First-principles data

## wurtzite gallium nitride (P6$_3$mc), nearest-neighbor $\mathrm{V_{N}}$–$\mathrm{Fe_{Ga}}$ pair, charge +1, spin 5/2, about Cs symmetry, nucleus: Ga with 3 N at 1.93 to 1.94 Å, 3.21 Å from the atom with the most spin, mean of 2 alike
HSE results
⁶⁹Ga nuclear quadrupole coupling eQV_zz/h: 49.0 MHz
quadrupole asymmetry parameter: 0.08
net spin within the atom's Voronoi cell: 0.043 electrons
net s-electron spin within the atom's projector augmented-wave sphere: 0.005 electrons
l = 1 component of the spin population in the atom's PAW sphere: 0.015 electrons
integrated d spin density inside the atomic PAW sphere: 0.001 electrons

## β-Ga2O3 (C2/m), C on O's site, charge +3, spin 1/2, on the O site with 3 Ga at a mean 1.91 Å, about C1 symmetry, nucleus: Ga with 5 O at 1.90 to 2.01 Å, 3.41 Å from the atom with the most spin
r²SCAN on HSE06 geometries results
remark: this charge is never the stable one
⁶⁹Ga nuclear quadrupole coupling eQV_zz/h: 30.2 MHz
net spin within the atom's Voronoi cell: 0.006 electrons

## IGZO (P2/m), nearest-neighbor $\mathrm{V_{Zn}}$–$\mathrm{V_{Zn}}$ pair, Ga and Zn ordered in rows, charge -1, spin 1/2, about C1 symmetry, nucleus: Ga with 4 O at 1.83 to 1.88 Å, 3.96 Å from the atom with the most spin
PBEsol on HSE06 geometries results
⁶⁹Ga nuclear quadrupole coupling eQV_zz/h: -22.4 MHz
net spin within the atom's Voronoi cell: -0.001 electrons